First-principles data

BaPb3I8 (R-3m, rhombohedral); r2SCAN+rVV10; electrons per atom (filled shells, Ba 5p): 6.0; band centre from the valence band top (filled shells, Ba 5p): -12.30 eV; electrons per atom (filled shells, Pb 6s): 2.0; band centre from the valence band top (filled shells, Pb 6s): -6.78 eV; electrons per atom (filled shells, Pb 6p): 1.6; electrons per atom (filled shells, I 5p): 5.4
IrGa2 (Cmcm, orthorhombic); r2SCAN; states at the Fermi level: 0.17 per eV per atom
HfCuSn (P6_3mc, hexagonal); r2SCAN; states at Fermi level with spin-orbit coupling: 0.31 per eV per atom
Mn2SiF8 (C2/m, monoclinic); r2SCAN+U; formation energy: -3.15 eV per atom